DFT results

With r²SCAN+rVV10, we obtain for lanthanum indium selenide (LaInSe3) in C2/m a magnetization M of 0.0 μB per atom.